Sc2Ni5Cu5 [Pmmm] by rev-vdW-DF2 -> DOS near E_F (about ±0.4 eV) 0.717 states/eV per atom
SnSi₇ [P2₁/m], neutral Cuᵢ center, 32-atom supercell by HSE06 -> DOS near E_F (about ±0.4 eV) 0.128 states/eV per atom
In₃ZrHf₃ [P6₃/m] by HSE12 -> DOS near E_F (about ±0.4 eV) 0.402 states/eV per atom
Pt₃RuZr₂Si₄ [P4̄m2], Nb_Zr center, substituted fraction x = 1/8 by r2SCAN -> DOS near E_F (about ±0.4 eV) 0.284 states/eV per atom
GeSi₃C₃Sn [P1], neutral Snᵢ center, 32-atom supercell by r²SCAN+SOC -> DOS near E_F (about ±0.4 eV) 0.131 states/eV per atom
GaCr₂C MAX phase [P6₃/mmc], W_Cr center, substituted fraction x = 1/16 by TM -> DOS near E_F (about ±0.4 eV) 0.855 states/eV per atom
In₂ZnMg₃ [P4/mmm], neutral Mg_In center, 24-atom supercell by PBEsol -> DOS near E_F (about ±0.4 eV) 0.389 states/eV per atom
Ag₂Pd₅La [C2/m], Li_Pd center (next to 4 Ag, 2 La and 6 Pd), substituted fraction x = 1/20 by r2SCAN -> DOS near E_F (about ±0.4 eV) 0.230 states/eV per atom
NbZr₅HfN₇ [R3m], neutral V_Zr center (site 1 of 5), 42-atom supercell by PBEsol -> DOS near E_F (about ±0.4 eV) 0.305 states/eV per atom
AuPd₂ [I4/mmm], Cd_Au center, substituted fraction x = 1/9 by PBEsol -> DOS near E_F (about ±0.4 eV) 1.145 states/eV per atom
Ni3In [P63/mmc], Au substituting for Ni, 1 in 18 by MS1 -> DOS near E_F (about ±0.4 eV) 0.626 states/eV per atom, highest spin moment of any atom 0.522 Bohr magnetons
Ti₃HfAs₂P₂ [P3m1] by HSE12 -> DOS near E_F (about ±0.4 eV) 0.244 states/eV per atom
Ta2Co [I4/mcm] by LDA -> DOS near E_F (about ±0.4 eV) 0.932 states/eV per atom
Cu₈Pt [I4/mmm] by PBEsol -> DOS near E_F (about ±0.4 eV) 0.306 states/eV per atom
Al₅AuPtLa [Imm2], Lu_La center, substituted fraction x = 1/4 by PBEsol -> DOS near E_F (about ±0.4 eV) 0.325 states/eV per atom
IrTi₃O [Cmcm], Pb_Ir center, substituted fraction x = 1/6 by rev-vdW-DF2 -> DOS near E_F (about ±0.4 eV) 0.744 states/eV per atom
Au₅PdV₂ [I4/mmm] by PBEsol -> DOS near E_F (about ±0.4 eV) 1.051 states/eV per atom, spin polarisation in the vicinity of the Fermi level 68.65 %, highest zone-center phonon frequency of the computed cell 202.8 cm^-1, highest spin moment of any atom 2.523 Bohr magnetons
pyrite-type PdSe₂, Al_Pd center, substituted fraction x = 1/8 by r2SCAN -> DOS near E_F (about ±0.4 eV) 0.553 states/eV per atom
Co2ZrSi2 [I4/mmm] by HSEsol -> DOS near E_F (about ±0.4 eV) 0.300 states/eV per atom
Sc₅Si₆ [P2/m], Ti_Sc center (site 2 of 3), substituted fraction x = 1/20 by r2SCAN -> DOS near E_F (about ±0.4 eV) 0.412 states/eV per atom
V10Ge7 [P-31m], Al substituting for Ge (6-fold site), 14.3% Al by LDA -> DOS near E_F (about ±0.4 eV) 0.811 states/eV per atom
AlAgAuY [F4̄3m], neutral Y_Au center, 32-atom supercell by HSE06 -> DOS near E_F (about ±0.4 eV) 0.290 states/eV per atom
WMoRb₂Cl₁₂ [R3̄m] by optPBE-vdW -> DOS near E_F (about ±0.4 eV) 0.536 states/eV per atom, spin polarisation in the vicinity of the Fermi level 70.82 %, highest spin moment of any atom 1.107 Bohr magnetons
BiIn₂Ni₂ [P3m1], Pb_Bi center, substituted fraction x = 1/6 by HLE17 -> DOS near E_F (about ±0.4 eV) 0.443 states/eV per atom
SrPdP [P213] by LDA -> DOS near E_F (about ±0.4 eV) 0.396 states/eV per atom
Mg2TiRh4In [P4/mmm] by PBEsol -> DOS near E_F (about ±0.4 eV) 0.281 states/eV per atom
BaTiH4 [R-3m], neutral Ba vacancy, 42-atom cell by HSE06 (remark: doubtful: the cells may differ in a second way, such as a distortion that only some of them made, so their differences needn't come from the stated change) -> DOS near E_F (about ±0.4 eV) 0.010 states/eV per atom
Hf2Ge [I4/mcm], Ga substituting for Ge, 1 in 8 by PBEsol -> DOS near E_F (about ±0.4 eV) 0.511 states/eV per atom
L10 VIr [P4/mmm], Co substituting for V, 1 in 16 by PBEsol -> DOS near E_F (about ±0.4 eV) 1.025 states/eV per atom, spin polarisation in the vicinity of the Fermi level 0.90 %, total spin magnetic moment of the cell 1.557 Bohr magnetons, highest spin moment of any atom 0.575 Bohr magnetons
W₃TaSe₆Te₂ [P3m1] by r²SCAN+D3(BJ) -> DOS near E_F (about ±0.4 eV) 0.217 states/eV per atom
Pd₃PtFe₄ [Cmmm], neutral V_Pt center, 32-atom supercell by BEEF-vdW -> DOS near E_F (about ±0.4 eV) 0.778 states/eV per atom, spin polarisation in the vicinity of the Fermi level -61.42 %, total spin magnetic moment of the cell 51.29 Bohr magnetons, highest spin moment of any atom 2.925 Bohr magnetons
Hf2MnPd9 [P4/mmm], Sc substituting for Hf, 1 in 4 by PBEsol -> DOS near E_F (about ±0.4 eV) 0.620 states/eV per atom, spin polarisation in the vicinity of the Fermi level 12.34 %, total spin magnetic moment of the cell 8.271 Bohr magnetons, highest spin moment of any atom 3.970 Bohr magnetons